Simulation summary

[PET-MAD-S 1.6+D3(BJ) (machine-learned potential)] tetragonal BaO2 [I4/mmm], (110) surface, 13.3 Å film: specific surface energy = 0.64 J/m²
[PET-OMat-S (machine-learned potential)] Fe3PtPd2 intermetallic [P4/mmm], (110)-oriented surface, 7.7 Å thin film: specific surface energy = 1.96 J/m²
[MACE-MPA-0 (machine-learned potential)] famatinite-type Cu3SbSe4, (100)-oriented surface, 14.3 Å thin film: specific surface energy = 0.47 J/m²
[PBEsol] Ga3Al2As5 [R3m], (11-20) surface, 8.0 Å film: specific surface energy = 0.73 J/m²
[PBE] ordered In0.5Al0.5Sb [R3m], (11-20)-oriented surface, 11.4 Å thin film: specific surface energy = 0.42 J/m²
[r2SCAN] ordered Ta0.5Nb0.5Al3 [C2/m], (010)-oriented surface, 3.8 Å thin film: specific surface energy = 2.16 J/m²
[PET-OMAD-S (machine-learned potential)] MoSi2-type AlAu2, (001)-oriented surface, 8.8 Å thin film: specific surface energy = 1.41 J/m²
[revPBE] ordered Hf0.5Zr0.5Si [P21/c], (100)-oriented surface, 12.2 Å thin film (remark: doubtful: it includes the strain energy of another functional's geometry): specific surface energy = 1.79 J/m²
[MACE-MPA-0 (machine-learned potential)] sodium lithium indium antimonide (Na2Li4InSb) [R-3m], (10-10)-oriented surface, 5.6 Å thin film: specific surface energy = 0.45 J/m²
[PBE] B20 RhSn, (001)-oriented surface, 7.7 Å thin film (remark: doubtful: it includes the strain energy of another functional's geometry): specific surface energy = 0.87 J/m²
[LDA] orthorhombic YTiO3, (001)-oriented surface, 7.8 Å thin film: specific surface energy = 1.59 J/m²
[SevenNet-0 (machine-learned potential)] ordered Hg0.25Zn0.75S [Cm], (010)-oriented surface, 3.9 Å thin film: specific surface energy = 0.22 J/m²
[EAM (force field)] body-centered cubic Nb, (111)-oriented surface, 4.8 Å thin film: specific surface energy = 2.32 J/m²; vs measured: Nb (Im-3m): mean surface energy 2.1 J/m² (high temperature, printed temperature unit doubtful)
[AM05] PtNiSi2 [Pmc21], (010) surface, 5.8 Å film (remark: doubtful: it includes the strain energy of another functional's geometry): specific surface energy = 2.41 J/m²
[AM05] chromium titanium sulfide (Cr2TiS4) [C2/m], (001)-oriented surface, 10.6 Å thin film (remark: doubtful: it includes the strain energy of another functional's geometry): specific surface energy = 0.37 J/m²
[PET-OMat-S (machine-learned potential)] Cu [Fm-3m], (110)-oriented surface, 19.3 Å thin film: specific surface energy = 1.70 J/m²; vs measured: Cu (Fm-3m): mean surface energy 1.67 J/m² (solid-vapour, used for boundary data at 1065 C)